DFT results

compound & space group & method & mean separation ⟨d⟩ between nickel and its 4 closest neighbors [angstrom] & mean separation ⟨d⟩ between cobalt and its 4 closest neighbors [angstrom] \\
\hline
NbW$_3$Co$_2$Ni$_2$Ge$_4$ & No. 6 & r2SCAN meta-GGA & 2.322 & 2.326 \\